DFT results

* bare Ru(0001), reacted SOCl2 (split into OS (on Ru) and 2 × Cl (on Ru)), coverage 0.99 per nm²: r2SCAN on r2SCAN+rVV10 geometries (remark: other products may be lower) WF after adsorption 5.16 eV